crystal, symmetry, method, result
beryllium cadmium mercury telluride (BeCd2Hg3Te6), No. 156, PET-MAD-S 1.6+D3(BJ) (machine-learned potential), Voigt–Reuss–Hill shear modulus 12.89 GPa; polycrystalline Young's modulus (Hill) 35.15 GPa; C11 61.49 GPa; C12 32.38 GPa; C13 30.14 GPa; C33 79.54 GPa
W2Ru3Ir3 intermetallic, No. 38, PBEsol, lowest zone-center optical phonon frequency (negative if imaginary) 111.8 cm^-1; EPC constant λ 0.262; electronic MFP λ_e (T = 300 K) 11.78 nm